Formula  Case  Functional  Remark  Integrated IR absorption intensity per cell, polarised along the surface normal [km/mol]
hydroxylated (0001) surface of α-Al2O3 at a bridging OH coverage of 15.3 nm⁻²  band of the bend of OH bonded to two Al (the highest in wavenumber of 4 such; one mode per cell) at the reacting site after the step O-H* + MoCl5 → O-MoCl4* + HCl, 1.4 nm² surface cell  PBEsol  not checked against measurements; the product may have lower forms  1.0